Computed values

* Mg<sub>2</sub>ZrO<sub>4</sub> (I-42d, No. 122), N substituting for O, doped with 12.5% nitrogen: PBEsol net spin magnetisation per cell 1 μB, maximum local spin moment 0.594 μB
* Sc<sub>2</sub>TiSiO<sub>7</sub> (Cm, No. 8), (010)-oriented surface, 8.8 Å thin film: RPBE (remark: doubtful: it includes the strain energy of another functional's geometry) surface energy per unit area 1.06 J/m²
* MgSiO3 (C2/m), (100) surface, 10.4 Å film: HSE06@PBE calculated band-gap energy 4.85 eV; vs experimental value: bulk MgSiO3 (enstatite, Pbca): band gap = 8.8 eV (300 K, normal-incidence specular reflectance)
* PdAu (P4/nmm, No. 129), (100)-oriented surface, 8.6 Å thin film: PBE N(E) within ~0.2 eV of E<sub>F</sub> 0.999 states/eV per atom
* SnO2 (P42/nmc): LDA (remark: doubtful: it includes the strain energy of another functional's geometry) formation energy -1.79 eV per atom; vs experimental value: SnO2 (rutile, P42/mnm): formation enthalpy = -138.8 kcal/mol
* CdSiBi<sub>2</sub> (I-42d, No. 122), (110)-oriented surface, 4.6 Å thin film: PBE ionization energy 4.37 eV
* HfTiSe2Te2 (P3m1), Nb substituting for Ti, 1 in 4: r2SCAN+D3(BJ) a-axis length 3.744 Å, c lattice constant 12.92 Å, avg. dopant–NN distance (6 neighbors) 2.714 Å, ΔV<sub>atom</sub>/V<sub>atom</sub> -0.294 %
* CeB<sub>2</sub>C<sub>2</sub> (P4/mbm, No. 127): LAK (remark: doubtful) N(E) within ~0.4 eV of E<sub>F</sub> 0.439 states/eV per atom, spin polarization near E<sub>F</sub> 59.22 %
* 1T-HfS2 (P-3m1), sheet, 2 layers: LDA CBM depth below vacuum 5.49 eV
* ordered Al<sub>0.25</sub>In<sub>0.5</sub>Ga<sub>0.25</sub>As<sub>0.25</sub>P<sub>0.75</sub> (Cm, No. 8): LDA formation energy -0.34 eV per atom
* ordered Mg<sub>0.4</sub>Cd<sub>0.4</sub>Hg<sub>0.2</sub>Te<sub>0.2</sub>Se<sub>0.8</sub> (C2, No. 5), (100)-oriented surface, 9.7 Å thin film: optB88-vdW ionization energy 5.98 eV
* yttrium monoaluminate (R-3c, No. 167): r2SCAN (remark: doubtful: it includes the strain energy of another functional's geometry) formation energy -3.60 eV per atom; vs experimental value: YAlO3 (perovskite, Pnma): formation enthalpy = -1813.4 kJ/mol (298 K)